Computed values

Task: estimate the r2SCAN+D3(BJ) result for monoclinic CaClI in C2/m, No. 12 (-3% uniaxial strain along [001]).
Answer: energy relative to the unstrained cell 3.159 meV/atom and uniaxial stress, positive in tension -0.979 GPa